Formula	Symmetry	Case	Functional	Nearest-neighbor Nb-Se distance (charge state +3) [Å]	Magnitude of the Nb displacement from its lattice site for defect charge +3 [Å]	Nearest-neighbor Nb-Se distance (charge state +2) [Å]	Magnitude of the Nb displacement from its lattice site for defect charge +2 [Å]	Nearest-neighbor Nb-Se distance (charge state +1) [Å]	Magnitude of the Nb displacement from its lattice site for defect charge +1 [Å]
wurtzite CdSe	P63mc	Nb on Cd's site	DD-RSH-CAM	2.41	0.02	2.47	0.02	2.54	0.03